Calculated properties

crystal, symmetry, case, experiment, method, remark, result
SbB3N3Br3, Pmn21, -, -, HSE06 hybrid DFT, -, theoretical band gap 3.32 eV
PtGa, Pnma, -, -, r2SCAN meta-GGA, -, total magnetic moment per atom 0.00 μB per atom
MnW₁₈S₃₅, "P3m1, #156", -, -, r2SCAN+rVV10, -, V/N 17.9 Å^3/atom
ordered Sr₀.₂₅Ca₀.₇₅Mn₂O₄, "Pmn2₁, #31", -, -, r2SCAN+U, -, total magnetic moment per atom 0.00 μB per atom
Zn₁₅Hf₁₆SnO₄₈, "R3, #146", -, -, HSE06 hybrid DFT, -, total magnetic moment per atom 0.00 μB per atom
LiWO2, P-1, -, -, r2SCAN meta-GGA, -, incompressibility 170 GPa
Mg2Sc2O5, Pbam, -, -, r2SCAN meta-GGA, -, V/N 10.3 Å^3/atom
ZnAl, "R-3m, #166", -, -, r2SCAN meta-GGA, -, V/N 15.1 Å^3/atom
TaNbIr, Cmmm, -, -, r2SCAN meta-GGA, -, total magnetic moment per atom 0.00 μB per atom
Pd₁₂Cu₃Sb₄, "P6₃/m, #176", -, -, r2SCAN meta-GGA, -, G 13 GPa; Young's modulus 39 GPa
Pb₁₁GdSbTe₁₇, "P1, #1", -, -, r2SCAN+rVV10, -, density 7.83 g/cc; formation energy with respect to competing phases 104 meV per atom; cohesion energy 3.18 eV/atom
Ag₂Ta₄O₁₁, "C2/c, #15", -, -, r2SCAN meta-GGA, -, density 8.60 g/cc; formation energy with respect to competing phases 37 meV per atom; cohesion energy 6.61 eV/atom
Zr3WReOsSi3, Pm, -, -, r2SCAN meta-GGA, -, total magnetic moment per atom 0.00 μB per atom
TaPd₁₂Al₃, "P4/mmm, #123", -, -, r2SCAN meta-GGA, -, density 10.86 g/cc; formation energy with respect to competing phases 22 meV per atom; cohesion energy 4.85 eV/atom; density of states at the Fermi level 0.46 per eV per atom
PaPt3, P63/mmc, "(0001) surface, slab: large", -, "BEEF-vdW, on RPBE's structures", -, C adsorption energy (BEEF-vdW) 2.82 eV; O adsorption energy (BEEF-vdW) -1.37 eV; ΔE_C* − ΔE_O* from BEEF-vdW 4.18 eV
Rh₆PdHg₃Ga₆, "P4/mmm, #123", -, -, r2SCAN meta-GGA, -, V/N 15.5 Å^3/atom
aluminum sulfide (Al₂S₃), "R3m, #160", -, Al2S3 (P61): band gap = 4.1 eV, HSE06+D3, -, theoretical minimum direct energy gap 3.32 eV
Ir₂Cu₃Ge₂, "Ibam, #72", (130) face, -, r2SCAN meta-GGA, perhaps lowered by a distortion, surface formation energy 1.15 J/m²
MgTiGaB₃, "P-3m1, #164", -, -, r2SCAN meta-GGA, -, V/N 11.1 Å^3/atom
Cu2Nb8O21, C2/m, -, -, r2SCAN meta-GGA, -, total magnetic moment per atom 0.00 μB per atom
KSrCaNF₂, "P2₁/m, #11", -, -, r2SCAN meta-GGA, -, G 29 GPa; Young's modulus 74 GPa
TiNb₃Al₈, "I4/mmm, #139", -, -, r2SCAN meta-GGA, -, formation enthalpy -0.43 eV/atom
MgSnO3, R3c, -, -, r2SCAN+rVV10, -, formation enthalpy -2.38 eV/atom
Ac₄Ti₃O₁₂, "P6₃, #173", -, -, HSE06 hybrid DFT, -, theoretical band gap 4.50 eV